Within PBEsol, with independent particles, Cu3Au7 in P4/mmm (gap: HSE06, wavelength: 205, period: 100, width: 30, height: 150) is found to have a film's refractive index n at 205 nm of 1.64 and a film's extinction coefficient k at 205 nm of 1.48.